1. dissociation of adsorbed CNH2 into adsorbed CNH and H on Mo(111): optB88-vdW//rev-vdW-DF2 (remark: not checked against measurements) reaction energy E_rxn, non-interacting separate adsorbates -0.41 eV
2. the gas-phase dissociative electron attachment e⁻ + Ru(EtCp)2 → Ru(EtCp)⁻ + EtCp: r2SCAN-D4//ωB97X-D3(BJ) (remark: not checked against measurements; a ground state's spin is unsure) 0 K thermochemical threshold energy 5.15 eV